Calculated properties

Crystal & Symmetry & Case & experimental value & Functional & Remark & Work function [eV] \\
\hline
TaWMoSe$_6$ & Cm & freestanding sheet, 1L & - & optB88-vdW & - & 5.7 \\
face-centered cubic Pd & - & (311) slab, 10.5-Å-thick slab & Pd (Fm-3m): work function 4.99 eV (Richardson value, thermionic emission) & r2SCAN+SOC & - & 4.9 \\
β-WP$_2$ & - & (100) slab, 9.5-Å-thick slab & - & HSE06 & - & 4.9 \\
Zr$_6$RuIn & R$\bar{3}$ & (10$\bar{1}$0) slab, 4.7-Å-thick slab & - & r2SCAN & - & 3.4 \\
Mg$_4$IrCu & P4/mmm & (110) slab, 9.1-Å-thick slab & - & PBEsol & - & 4.1 \\
RuIr2Co2 & P-3m1 & (10-10) surface, 9.2 Å film & - & LDA & - & 4.8 \\
BaPdP & I41md & (100) surface, 8.7 Å film & - & HSE12 & - & 2.8 \\
CaCu$_2$As$_2$ & P$\bar{3}$m1 & (11$\bar{2}$0) slab, 4.0-Å-thick slab & - & r2SCAN+SOC & - & 4.2 \\
PtSi & - & (101) film, about 8 Å thick & - & r2SCAN & - & 4.7 \\
NbW$_2$S$_4$Te$_2$ & Cm & freestanding sheet, 2 ML & - & HSEsol & - & 5.6 \\
EuCd$_2$Sb$_2$ & P$\bar{3}$m1 & (0001) slab, 22.3-Å-thick slab & - & PBEsol & - & 3.8 \\
Ru$_5$Ni$_3$ & P3m1 & (11$\bar{2}$0) slab, 6.6-Å-thick slab & - & r2SCAN & - & 4.5 \\
La$_6$CuSe$_5$ & C2/m & (010) slab, 12.7-Å-thick slab & - & PBEsol & - & 2.7 \\
HfTaS₂Se₂ & C2/m & nanosheet, number of layers: 1 & - & HISS & doubtful & 5.1 \\
heterogenite (HCoO$_2$) & R$\bar{3}$m & (11$\bar{2}$0) slab, 11.4-Å-thick slab & - & BEEF-vdW & - & 5.5 \\
Pt$_3$Zn$_2$ & P4/mmm & (110) slab, 4.0-Å-thick slab & - & PBEsol & - & 5.3 \\
IrRh2Zn & I4/mmm & (100) surface, 7.6 Å film & - & PBEsol & - & 5.1 \\
Au$_3$Sn$_2$Bi$_2$ & C2/m & (110) slab, 8.1-Å-thick slab & - & PBEsol & - & 4.0 \\
Ti$_3$WRu$_2$ & P4/mmm & (110) slab, 8.7-Å-thick slab & - & r2SCAN & - & 4.6 \\
Pd$_3$In & Pm$\bar{3}$m & (311) slab, 7.2-Å-thick slab & - & v2-sregTM & - & 4.6 \\
V4Fe5Ga & P4/mmm & (110) surface, 4.0 Å film & - & PBEsol & doubtful & 4.7 \\
MgAg$_2$Cu & - & slab model of the (100) surface, thickness ≈ 10 Å, indexed as {110} in the underlying tetragonal cell, Pd substituted for the outermost Ag & - & HSE12s+SOC & doubtful: the k-mesh, or the interpolation on it, may be too coarse & 4.0 \\
TaNb2Si2 & P4/mbm & (100) surface, 10.0 Å film & - & PBEsol & - & 4.4 \\
Y3Pt2Ni & - & (110) film, about 12 Å thick ({110} on the underlying cubic axes), with Au for the outermost Pt & - & HSE03 & doubtful & 3.2 \\
Pd3Te2 & R32 & (0001) surface, 5.3 Å film & - & r2SCAN & - & 4.6 \\
Sc$_3$Ir$_2$Zn & P4/mmm & (110) slab, 9.0-Å-thick slab & - & r2SCAN+SOC & - & 3.9 \\
AgCu$_2$ & - & slab model of the (11$\bar{2}$0) surface, approx. thickness: 8 Å, orientation: {211} (parent cubic basis) & - & PBEsol & - & 4.5 \\
Au$_8$Ag$_3$In$_2$ & Cmmm & (110) slab, 21.0-Å-thick slab & - & HSE06 & - & 4.5 \\
Ti3FeIr2 & P4/mmm & (110) surface, 4.1 Å film & - & PBEsol & - & 4.2 \\
V$_2$MoCr & P4/mmm & (110) slab, 8.4-Å-thick slab & - & HSE06 & - & 4.7 \\
Sc$_2$WBiO$_8$ & Cmmm & (010) slab, 6.9-Å-thick slab & - & WC & - & 6.2 \\
Ta$_2$VMo$_3$ & P4/mmm & (101) slab, 9.0-Å-thick slab & - & HSEsol & - & 3.8 \\